Task: estimate the DFT-HSE06 result for a silicon–silicon defect pair (Si_Hf–Si_Hf) in monoclinic HfO2 [P2_1/c, no. 14] (charge -1, spin 1/2, about C1 symmetry, nucleus: O with 1 Si at 1.67 Å and 2 Hf at 2.12 to 2.19 Å, 1.67 Å from the atom with the most spin) (remark: this charge is never the stable one).
Answer: principal ¹⁷O hyperfine value (smallest in size) -44.3 MHz, principal ¹⁷O hyperfine value (middle in size) -45.4 MHz, principal ¹⁷O hyperfine value (largest in size) -67.8 MHz and core-polarization part of the isotropic ¹⁷O hyperfine coupling 4.86 MHz